In<sub>5</sub>La<sub>3</sub>O<sub>12</sub> (Ia-3d), ion: Ag, by: interstitial, directions: 1 by r²SCAN (on a learned potential's structures, which DFT didn't relax again where its forces were small, with any size correction from that potential's own relaxations) -> interstitial Ag migration barrier along the lowest-energy path 0.463 eV